Calculated properties

r²SCAN+U run on MgMnO4 [C2221] finished: wavelength of the dip in reflectivity = 520 nm, dip reflectivity R_dip = 15 %
r²SCAN+U+rVV10 run on K₃Tl₃CrBr₈ [#12] finished: V_zz(Cr) = -7.42 ×10²¹ V/m², quadrupole asymmetry parameter for chromium = 0.01, Cr quadrupolar coupling constant C_Q (absolute value) = 26.9 MHz, highest-frequency Cr NQR line = 13.5 MHz
r²SCAN run on SrMg₂Ga₄Al [#166] finished: density of electronic states at ε_F = 0.41 per eV per atom
r²SCAN run on CaNpTiO₆ [#163] finished: electron DOS mass m_de = 19 m₀, conduction band effective density of states N_c at room temperature = 2.1e+21 cm^-3, energy distance to the next-lowest conduction band with the same spin orientation = 0.00 eV, absolute energy difference between the majority- and minority-spin conduction band edges = 0.10 eV, m_h* (DOS) = 29 m₀, N_v at room temperature = 3.9e+21 cm^-3
r²SCAN run on Lu(TeO3)F [P21/m] finished: minimum Te–O interatomic distance = 1.84 Å, minimum Lu–F interatomic distance = 2.15 Å
r²SCAN+rVV10 run on LaMgSb2 [P4/nmm] finished: average volume per atom = 27.9 Å³/atom
r²SCAN+rVV10 run on Tl₂TcI₂Br₄ [#12] finished: V_zz(I) = 38.6 ×10²¹ V/m², quadrupole asymmetry parameter for iodine = 0.00, I quadrupolar coupling constant C_Q (absolute value) = 642 MHz, highest-frequency I NQR line = 193 MHz
r²SCAN run on Cs2PO3F [Pnma] finished: minimum P–O interatomic distance = 1.51 Å, minimum P–F interatomic distance = 1.65 Å, minimum Cs–O interatomic distance = 3.03 Å, minimum Cs–F interatomic distance = 3.16 Å
r²SCAN run on NaCaGdF₆ [#143] finished: formation energy from the elements = -4.06 eV atom⁻¹
r²SCAN run on ZrNbMo₁₄ [#65] finished: mean net atomic charge of Zr from Bader analysis = 1.18 e, mean net atomic charge of Nb from Bader analysis = 0.61 e, mean net atomic charge of Mo from Bader analysis = -0.13 e
r²SCAN run on MnIrZn4 [Cmcm] finished: V_zz(Mn) = -8.32 ×10²¹ V/m², quadrupole asymmetry parameter for manganese = 0.17, Mn quadrupolar coupling constant C_Q (absolute value) = 66.4 MHz, highest-frequency Mn NQR line = 19.8 MHz
r²SCAN+rVV10 run on C13H10FNO [P-1] finished: m_e* (2° from [100]) = 3.1 m₀, electron effective mass at 11° from the b axis = 26 m₀, electron effective mass at 11° from c* = 36 m₀